DFT results

[r2SCAN+SOC] Y₄ScSiTe₅ (space group C2/m, monoclinic) (remark: doubtful: it includes the strain energy of another functional's geometry): energy of mixing from Sc5SiTe5 and Y5SiTe5 in the C2/m structure = 22.42 meV/atom